HSE06 predicts that C15 Co2Ti in No. 227 has a density of states within about 0.2 eV of the Fermi level of 1.004 states/eV per atom. HSE06 gives HgCd2S2Te in No. 44 (ε_biax = -1.5% in the (010) plane) a lowest optical phonon at the zone centre (negative if imaginary) of 32.68 cm⁻¹.